Q: What does r2SCAN give for BaTa3O8 in Cmmm?
A: The crystal density is 8.47 g/cc, the formation energy ΔEcp relative to the most competing phases is 80 meV atom⁻¹, the E_coh per atom is 7.17 eV per atom and the DOS at EF is 0.30 per eV per atom.